Simulation summary

transition-state theory on HSE06-D3(BJ)//r2SCAN+rVV10 gives the etch step (*Si)2(*SiF)SiF + HF(g) → (*Si)(*SiF)SiF2 + *SiH (HF breaking the Si-Si back bond; biaxially strained by -2%) on Si(100)-(2×1), with one F on each dimer atom (1.14 nm² cell) (remark: r2SCAN+rVV10 missed its lab check on barriers) a log10 of the rate of crossing the barrier in s⁻¹ (from the gas at 1 Torr, per free site, 25 °C) of -19.7, a log10 of the rate of crossing the barrier in s⁻¹ (from the gas at 1 Torr, per free site, 250 °C) of -10.0, a log10 of the rate of crossing the barrier in s⁻¹ (from the gas at 1 Torr, per free site, 600 °C) of -4.8, a log10 of the rate constant of crossing the barrier in s⁻¹ (from the adsorbed state, 25 °C) of -14.6, a log10 of the rate constant of crossing the barrier in s⁻¹ (from the adsorbed state, 250 °C) of -3.1 and a log10 of the rate constant of crossing the barrier in s⁻¹ (from the adsorbed state, 600 °C) of 3.1.